* Cr2TaNbC4 (space group R-3m), (11-20) surface, 4.6 Å film: HSE06 total magnetic moment per atom 0.49 μB/atom
* RhSbSe₄ (space group C2/m), freestanding sheet, 4 layers: HSE06+D3 theoretical bandgap 1.02 eV